Computed values

| Compound | Symmetry | Case | Method | Theoretical band gap Eg [eV] | lab value |
|---|---|---|---|---|---|
| ZrNiGe | P63mc | (10-10) face, film 7.1 angstroms in thickness | hybrid DFT (HSE06) | 0.0 | - |
| RbInPo | Cmcm | - | hybrid DFT (HSE06) | 0.0 | - |
| ordered CdSe0.5Te0.5 | P4/nmm | (100) face, film 8.3 angstroms in thickness | hybrid DFT (HSE06) | 1.7 | - |
| PbO2 | - | (010) film, ≈15 Å thick, O → Se substitution at the outermost O sites | DFT (r2SCAN) | 0.0 | - |
| AgInSe2 | - | (11-20) film, about 9 Å thick (on the ordered crystal's own axes) | BEEF-vdW | 0.7 | - |
| Ag2H2F5 | Immm | (100) surface, 3.5 Å film | DFT-PBEsol | 0.0 | - |
| TiTeSe4O12 | P-1 | - | MS2 | 2.1 | - |
| ScCo4Sb2 | P42/mnm | - | hybrid DFT (HSE06) | 0.0 | - |
| YPt2Ge | Pnma | - | hybrid DFT (HSE06) | 0.0 | - |
| SrNi2Ge | R-3m | (10-10) face, film 9.4 angstroms in thickness | hybrid DFT (HSE06) | 0.0 | - |
| RhNi4Cu4 | I4/mmm | (001) surface, 7.0 Å film | hybrid DFT (HSE06) | 0.0 | - |
| Mn3Sn | P63/mmc | (10-10) face, film 13.9 angstroms in thickness | hybrid DFT (HSE06) | 0.0 | - |
| WPt5Zn4 | P4/mmm | (110) surface, 7.9 Å film | r²SCAN+rVV10 | 0.0 | - |
| Zr2PdAl | P4/mmm | (110) face, film 10.6 angstroms in thickness | r²SCAN+D3(BJ) | 0.0 | - |
| tetragonal BiOBr | P4/nmm | - | GW (G0W0@r²SCAN) | 3.3 | optical gap 2.64 eV (powder, indirect, diffuse reflectance Tauc plot) |
| InGaNAs | Cm | (010) face, film 9.2 angstroms in thickness | HSE12s | 0.3 | - |